monoclinic Co1 Ir2 Zr1 in C2/m, monoclinic was studied in vdW-DF-cx, where its electronic DOS in a window of about ±0.4 eV centered on the Fermi energy equals 0.988 states/eV per atom.
orthorhombic Pt2 Ta1 in Cmcm, orthorhombic was studied in DFT (LDA), where its electronic DOS in a window of about ±0.4 eV centered on the Fermi energy equals 0.498 states/eV per atom.